Calculated properties

gas-phase ligand exchange YCp3 + Al(CH3)3 → Y(CH3)Cp2 + Al(CH3)2Cp by collision-limit rate theory on PBE0-D3(BJ)//ωB97X-D3(BJ) (remark: not checked against measurements; no saddle was found, and the real rate may be far lower) -> log10 rate constant (upper bound, cm3 molecule-1 s-1, 100 °C, high-P limit) -22.9, log10 rate constant (upper bound, cm3 molecule-1 s-1, 200 °C, high-P limit) -19.5, log10 rate constant (upper bound, cm3 molecule-1 s-1, 300 °C, high-P limit) -17.3, log10 rate constant (upper bound, cm3 molecule-1 s-1, 400 °C, high-P limit) -15.7
the gas-phase ligand exchange ReCl5 + AlH(CH3)2 → ReHCl4 + Al(CH3)2Cl by collision theory for hard spheres 5 Å across (remark: not checked against measurements; no saddle was found, and the real rate may be far lower) -> log10 rate constant (upper bound, cm3 molecule-1 s-1, 100 °C, high-P limit) -9.5, log10 rate constant (upper bound, cm3 molecule-1 s-1, 200 °C, high-P limit) -9.5, log10 rate constant (upper bound, cm3 molecule-1 s-1, 300 °C, high-P limit) -9.4, log10 rate constant (upper bound, cm3 molecule-1 s-1, 400 °C, high-P limit) -9.4
gas-phase ligand exchange between HfH2Cl2 and BH3 to form HfH3Cl and BH2Cl by collision-limit rate theory on PW6B95-D3(BJ)//ωB97X-D3(BJ) (remark: not checked against measurements; no saddle was found, and the real rate may be far lower; the pair may be trapped as a complex) -> log10 rate constant (upper bound, cm3 molecule-1 s-1, 100 °C, high-P limit) -25.5, log10 rate constant (upper bound, cm3 molecule-1 s-1, 200 °C, high-P limit) -22.0, log10 rate constant (upper bound, cm3 molecule-1 s-1, 300 °C, high-P limit) -19.6, log10 rate constant (upper bound, cm3 molecule-1 s-1, 400 °C, high-P limit) -18.0
Ta(NH2)3F2 + NH3 → Ta(NH2)4F + HF (gas-phase protonolysis) by collision-limit rate theory on CCSD(T)//ωB97X-D3(BJ) (remark: the same calculation in ωB97M-V missed its lab check on rates; no saddle was found, and the real rate may be far lower) -> log10 rate constant (upper bound, cm3 molecule-1 s-1, 100 °C, high-P limit) -23.8, log10 rate constant (upper bound, cm3 molecule-1 s-1, 200 °C, high-P limit) -20.7, log10 rate constant (upper bound, cm3 molecule-1 s-1, 300 °C, high-P limit) -18.7, log10 rate constant (upper bound, cm3 molecule-1 s-1, 400 °C, high-P limit) -17.3